Calculated properties

Tl2PaSn2S6 (C2/m) by r2SCAN+rVV10 -> width of hyperbolic range 0.50 eV, mean interband ε2 from 800 to 2500 nm 1.0
LaMg4Ag (P-62m, #189) by r2SCAN meta-GGA -> width of hyperbolic range 0.00 eV, mean interband ε2 from 800 to 2500 nm 41
Ni2CuZn8 (C2/m, #12) by r2SCAN meta-GGA -> width of hyperbolic range 0.00 eV, mean interband ε2 from 800 to 2500 nm 32
YNi2Ga3 (P6/mmm) by r2SCAN meta-GGA -> width of hyperbolic range 0.00 eV, mean interband ε2 from 800 to 2500 nm 48
YNi3Zn2 (Cmmm) by r2SCAN meta-GGA -> width of hyperbolic range 0.00 eV, mean interband ε2 from 800 to 2500 nm 42
AuTa2S6 (C2/m, #12) by r2SCAN+rVV10 -> width of hyperbolic range 0.23 eV, mean interband ε2 from 800 to 2500 nm 9.6
La3Mg2Ag (Cmmm, #65) by r2SCAN meta-GGA -> width of hyperbolic range 0.00 eV, mean interband ε2 from 800 to 2500 nm 34
In12Ga3Sn (Pmmm, #47) by r2SCAN meta-GGA -> width of hyperbolic range 0.00 eV, mean interband ε2 from 800 to 2500 nm 55
Pd6Ag2Au (Fmmm) by r2SCAN meta-GGA -> width of hyperbolic range 0.00 eV, mean interband ε2 from 800 to 2500 nm 39
La2Ni4InSn3 (P-4m2, #115) by r2SCAN meta-GGA -> width of hyperbolic range 0.00 eV, mean interband ε2 from 800 to 2500 nm 24
SnNbS2 (P63/mmc) by r2SCAN meta-GGA -> width of hyperbolic range 0.66 eV, mean interband ε2 from 800 to 2500 nm 10
CaPt3Si (I4mm, #107) by r2SCAN meta-GGA -> width of hyperbolic range 0.00 eV, mean interband ε2 from 800 to 2500 nm 35